Experimentally, Nb2O5 (phase not stated) has a density of 4.47 g/cm³ (given as specific gravity) and a cohesive energy of 6.85 eV per atom (atomization enthalpy at 298 K, from measured heats, thermochemical cycle).
Task: estimate the r2SCAN result for R-Nb2O5 [C2/m].
Answer: density ρ 4.50 g cm⁻³, energy relative to competing phases 8 meV/atom and E_coh per atom 6.75 eV per atom

Q: What does r2SCAN+rVV10 give for LiHf5Te10 [P-1]?
A: The density ρ is 7.68 g cm⁻³, the energy relative to competing phases is 0 meV/atom, the E_coh per atom is 4.76 eV per atom and the electronic DOS g(EF) is 0.31 per eV per atom.

Measurements on Mg3V2O8 (Cmce) find a density of 3.473 g/cm³ (orthorhombic, calculated from unit cell, X-ray).
Q: What does r2SCAN+rVV10 give for magnesium orthovanadate [Cmce, No. 64]?
A: The density ρ is 3.55 g cm⁻³, the energy relative to competing phases is -30 meV/atom and the E_coh per atom is 5.81 eV per atom.

Q: What does r2SCAN+rVV10 give for ScTiN2 [R-3m]?
A: The density ρ is 4.90 g cm⁻³, the energy relative to competing phases is -2 meV/atom, the E_coh per atom is 6.83 eV per atom and the electronic DOS g(EF) is 0.32 per eV per atom.

Q: What does r2SCAN+rVV10 give for BiPbAgTe3 [Imm2, No. 44]?
A: The density ρ is 8.16 g cm⁻³, the energy relative to competing phases is 46 meV/atom, the E_coh per atom is 2.97 eV per atom and the electronic DOS g(EF) is 0.06 per eV per atom.

Q: What does r2SCAN+rVV10 give for MgHg3Te4 [I-42m]?
A: The density ρ is 6.86 g cm⁻³, the energy relative to competing phases is 13 meV/atom and the E_coh per atom is 2.12 eV per atom.

As measured, CaGe2O5 (phase not stated) has a density of 4.86 g/cm³.
Task: estimate the r2SCAN result for CaGe2O5 [Pbam].
Answer: density ρ 5.08 g cm⁻³, energy relative to competing phases -12 meV/atom and E_coh per atom 5.29 eV per atom

Task: estimate the r2SCAN result for Co2BiO6 [P4_2/mnm, No. 136].
Answer: density ρ 7.49 g cm⁻³, energy relative to competing phases 120 meV/atom, E_coh per atom 4.19 eV per atom and electronic DOS g(EF) 0.17 per eV per atom

Task: estimate the r2SCAN result for Nb2AuAl3 [P63/mmc].
Answer: density ρ 8.04 g cm⁻³, energy relative to competing phases -86 meV/atom, E_coh per atom 5.02 eV per atom and electronic DOS g(EF) 0.28 per eV per atom

Task: estimate the r2SCAN result for Y4As2O [I4/mmm, No. 139].
Answer: density ρ 5.65 g cm⁻³, energy relative to competing phases 262 meV/atom, E_coh per atom 5.28 eV per atom and electronic DOS g(EF) 0.46 per eV per atom

Task: estimate the r2SCAN result for Nb4TaB6 [Cmmm, No. 65].
Answer: density ρ 8.65 g cm⁻³, energy relative to competing phases 14 meV/atom, E_coh per atom 7.25 eV per atom and electronic DOS g(EF) 0.26 per eV per atom

Q: What does r2SCAN give for VBiPbO5 [C2/m, No. 12]?
A: The density ρ is 7.46 g cm⁻³, the energy relative to competing phases is 9 meV/atom and the E_coh per atom is 4.93 eV per atom.

Task: estimate the r2SCAN result for BeV36Ta12C12 [Pm, No. 6] (spin-unpolarized).
Answer: density ρ 9.35 g cm⁻³, E_coh per atom 6.23 eV per atom and electronic DOS g(EF) 0.549 per eV per atom

In experiments on AgInS2 (I-42d), the density is 4.97 g/cm³ (chalcopyrite).
Task: estimate the r2SCAN result for chalcopyrite AIS [I-42d, No. 122].
Answer: density ρ 4.84 g cm⁻³, energy relative to competing phases -32 meV/atom and E_coh per atom 3.36 eV per atom

Task: estimate the r2SCAN result for Sr3Zn3Al2 [Cmcm].
Answer: density ρ 4.10 g cm⁻³, energy relative to competing phases 19 meV/atom, E_coh per atom 2.37 eV per atom and electronic DOS g(EF) 0.49 per eV per atom

Task: estimate the r2SCANh result for Ti7Zn8GeN16 [P1, No. 1].
Answer: density ρ 5.06 g cm⁻³ and energy relative to competing phases 5 meV/atom

Task: estimate the r2SCAN result for Ir2DySi2 [I4/mmm, No. 139].
Answer: density ρ 12.28 g cm⁻³, energy relative to competing phases -99 meV/atom and electronic DOS g(EF) 0.36 per eV per atom

Experiment gives InAs (F-43m) a density of 5.66 g/cm³ (sphalerite) and a cohesive energy of 3.1 eV per atom (298 K).
Task: estimate the r2SCAN+rVV10 result for zinc-blende InAs [F-43m].
Answer: density ρ 5.60 g cm⁻³ and E_coh per atom 3.21 eV per atom

Task: estimate the r2SCAN result for Nb5ZrC5 [C2/m, No. 12].
Answer: density ρ 7.47 g cm⁻³, energy relative to competing phases 48 meV/atom, E_coh per atom 7.60 eV per atom and electronic DOS g(EF) 0.33 per eV per atom

Task: estimate the r2SCAN+U result for rubidium iron molybdate [P-3m1, No. 164].
Answer: density ρ 3.63 g cm⁻³ and energy relative to competing phases -9 meV/atom

Task: estimate the r2SCAN result for Nb7Sr16SbO24N8 [Amm2, No. 38].
Answer: density ρ 5.35 g cm⁻³, energy relative to competing phases 15 meV/atom and E_coh per atom 5.87 eV per atom

Task: estimate the r2SCAN result for Dy3Sb5O12 [I-43m].
Answer: density ρ 6.84 g cm⁻³ and energy relative to competing phases -45 meV/atom

Measurements on ScAl3 (Pm-3m) find a density of 3.032 g/cm³ (X-ray density).
Q: What does r2SCAN give for L12 scandium trialuminide (spin-unpolarized)?
A: The density ρ is 3.06 g cm⁻³, the E_coh per atom is 4.18 eV per atom and the electronic DOS g(EF) is 0.297 per eV per atom.

Task: estimate the r2SCAN result for V15NiSi8O56 [R3, No. 146].
Answer: density ρ 2.98 g cm⁻³, energy relative to competing phases 99 meV/atom and E_coh per atom 5.86 eV per atom

Task: estimate the r2SCAN result for Sr3Li4Si2N6 [C2/m, No. 12].
Answer: density ρ 3.91 g cm⁻³, energy relative to competing phases -17 meV/atom and E_coh per atom 4.39 eV per atom

Task: estimate the PBEsol result for Rh3Ti2Ca [P4/mmm, No. 123].
Answer: density ρ 7.61 g cm⁻³, energy relative to competing phases -5 meV/atom and electronic DOS g(EF) 0.70 per eV per atom

Q: What does r2SCAN give for Au3La2Ge [Fmmm, No. 69]?
A: The density ρ is 10.82 g cm⁻³, the energy relative to competing phases is 19 meV/atom, the E_coh per atom is 4.57 eV per atom and the electronic DOS g(EF) is 0.56 per eV per atom.

Q: What does r2SCAN give for V3GaC2 [P63/mmc]?
A: The density ρ is 6.31 g cm⁻³, the energy relative to competing phases is -2 meV/atom, the E_coh per atom is 5.95 eV per atom and the electronic DOS g(EF) is 0.57 per eV per atom.

Q: What does r2SCAN give for HgNd2O4 [C2/m, No. 12]?
A: The density ρ is 7.85 g cm⁻³ and the energy relative to competing phases is -70 meV/atom.

Task: estimate the r2SCAN+rVV10 result for TaCu2CsSe4 [Ama2, No. 40].
Answer: density ρ 5.79 g cm⁻³, energy relative to competing phases -21 meV/atom and E_coh per atom 4.41 eV per atom

Q: What does r2SCAN give for Ru2NbSc [Fm-3m, No. 225]?
A: The density ρ is 8.87 g cm⁻³, the energy relative to competing phases is -45 meV/atom, the E_coh per atom is 6.36 eV per atom and the electronic DOS g(EF) is 0.13 per eV per atom.

Task: estimate the r2SCAN result for Zr7CoO16 [P1, No. 1].
Answer: density ρ 5.73 g cm⁻³ and E_coh per atom 7.09 eV per atom